Calculated properties

Within transition-state theory on optB88-vdW//r2SCAN+rVV10, the reaction [C4H10O3P]* + Ru(chd)(CO)3 → [C4H10O3P]Ru(chd)(CO)2* + CO (Ru(chd)(CO)3 = tricarbonyl(1,3-cyclohexadiene)ruthenium) at a full inhibitor layer of butylphosphonic acid (bound by BuPO3H2 + OH* → PC4H10O3* + H2O; 3.4 per nm²) on amorphous SiO2 with 4.1 OH/nm² (1.45 nm² supercell, gas pressure 10 Pa) (remark: not checked against measurements; one patch of a glass that a learned potential made; the slab has a lower form; with estimated vibrations) is found to have an Arrhenius activation energy of the gaseous product's desorption step, 250 °C of 0.28 eV and a log10 of the desorption rate constant of the gaseous product in s⁻¹ at 250 °C of 10.8.